4H-silicon carbide, interstitial ruthenium atom (Ru_{i}), 4H polytype, charge -1, spin 1/2, about C1 symmetry, nucleus: Ru with 4 C at 2.00 to 2.17 Å and 6 Si at 2.16 to 2.48 Å, part of the defect and with the most spin; HSE06 (remark: transition-metal guests' couplings missed their lab check; the orbital term is left out, and may be large); ¹⁰¹Ru isotropic hyperfine constant: 39.2 MHz; ¹⁰¹Ru anisotropic hyperfine constant b (A∥ = a + 2b): -16.9 MHz
the reaction Ta((CH3)3CN)(N(CH3)2)N* + H* → Ta((CH3)3CN)N* + HN(CH3)2* on N-terminated ε-TaN(10-11); rev-vdW-DF2 (remark: this method puts whole depositions too far uphill); Δ_rE for separately adsorbed species: 0.96 eV